Computed values

RPBE predicts that tetragonal BaSrHf₂O₆ (No. 123) has a calculated band gap of 3.61 eV.